Hf1 S2 (P-3m1, no. 164) | r2SCAN | bulk modulus B: 28 GPa [lab value: bulk modulus 31.9 GPa]
Ge6 Po1 S23 Si6 (P1, no. 1) | r2SCANh | calculated band-gap energy (incl. SOC): 2.32 eV | volumetric mass density: 3.00 g/cm³ | decomposition energy (negative if stable): 35 meV/atom
ordered CdIn1.2Al0.8S4 (I-4, no. 82) | r2SCAN+rVV10 | G: 20 GPa | Young's modulus: 50 GPa
Ag2CuSbS4 (I-42m) | HSE06 | calculated direct gap E_g^dir: 0.69 eV | calculated band-gap energy (incl. SOC): 0.67 eV
Ag1 Nd1 Te4 Th1 (P2/m, no. 10) | r2SCAN+rVV10 (remark: 4f moments left out) | net magnetization: 0.0 μB per atom
TaWCuAl3 (P63mc) | r2SCAN | formation energy: -0.3 eV atom⁻¹
B4 C12 Ta13 V1 (P-3m1, no. 164) | r2SCAN | cell volume per atom: 11 Å^3/atom
Ca3 Hg1 O6 (C2, no. 5) | HSEsol | calculated band-gap energy: 2.9 eV
Bi1 Ca1 O6 Sb1(0001) surface (P312, no. 149) | band alignment in G0W0 (on r2SCAN's bands) | E_vac − E_VBM at the G0W0 level: 7.36 eV | one-shot GW electron affinity at the most stable facet: 3.59 eV
Nb5Si3 (I4/mcm), (001) surface | the study of adsorption in BEEF-vdW (on RPBE's structures) | BEEF-vdW ensemble uncertainty in the H adsorption energy: 0.07 eV
O9 Rb9 Ti2 (P-1, no. 2) | r2SCAN | net magnetization: 0.0 μB per atom
Al1 Na1 S2 (I-42d, no. 122) | r2SCAN | bulk modulus B: 39 GPa